First-principles data

HSE06 on r²SCAN+rVV10 geometries run on layered hexagonal Al₀.₆₇Sc₀.₃₃N doped with 16.7 cat% B, held flat, on a wurtzite-phase (0001) template at -1% epitaxial strain, single quasirandom Al₂₄Sc₁₆B₈N₄₈ supercell (remark: this method missed its lab check) finished: calculated band gap (counting any defect levels) = 2.67 eV
HSE06 on r²SCAN+rVV10 geometries run on (11-20) 180° domain wall in wurtzite BN, armchair domain wall between opposite polarities, +4% biaxial strain transverse to the polar axis (remark: not checked against measurements; small changes of the gap are unreliable) finished: calculated band gap (of a single domain, on the supercell's k-mesh) = 6.70 eV, calculated band gap (with the walls, on the supercell's k-mesh) = 6.67 eV, valence band edge relative to a single domain's = -0.03 eV, conduction band edge relative to a single domain's = -0.06 eV
HSE06 on r²SCAN+rVV10 geometries run on the 180° domain wall on (110) in polar orthorhombic (Pca21) Hf0.5Zr0.5O2, with the tetragonal pattern reversed and the polar layers in register, cations ordered in planes that alternate along a (remark: not checked against measurements) finished: calculated band gap (of a single domain, on the supercell's k-mesh) = 5.75 eV, calculated band gap (with the walls, on the supercell's k-mesh) = 5.72 eV, valence band edge relative to a single domain's = -0.02 eV, conduction band edge relative to a single domain's = -0.06 eV
HSE06 on r²SCAN+rVV10 geometries run on TiO₂ (anatase, 8 f.u.) with 2 of the Ti sites occupied by Al and 1 of the O sites vacant, lowest arrangement found, (001) film at 0% biaxial strain, space group P-1 (remark: not checked against measurements; the anatase cell is partly reconstructed) finished: calculated band gap = 4.42 eV
DFT-r2SCAN run on t-HfO₂ (space group P42/nmc) with uncompensated vacancies on 1.56% of the O sublattice, variable-cell relaxation to zero stress, Hf₃₂O₆₃ supercell (remark: not checked against measurements) finished: calculated band gap (counting any defect levels) = 1.97 eV
DD-PBE0 on r²SCAN+rVV10 geometries run on (P + N)-doped rutile TiO₂ (8-f.u. cell, 2 Ti replaced with P, 2 O replaced with N), lowest-energy config. found, stress σ = 0, s.g. C2 (remark: not checked against measurements; the rutile cell is partly reconstructed) finished: calculated band gap = 3.61 eV
DFT-PBEsol run on monolayer NbOCl₂ (NbOI₂ type), -4% in-plane biaxial strain, relaxed starting from a polar phase (remark: not checked against measurements; it has no polar well) finished: calculated band gap = 0.59 eV
HSE06 on r²SCAN+rVV10 geometries run on Hf₀.₅Zr₀.₅O₂ (Pca2₁) doped with Ge at 9.38% of the cation sublattice, all stresses relaxed to zero, one SQS model Zr₁₅Hf₁₄Ge₃O₆₄, homogeneous (not domain-wall) switching with polar and spacer layers swapped (remark: the band's highest image may be no saddle; another path to the same state is lower) finished: calculated band gap (at the transition state) = 5.80 eV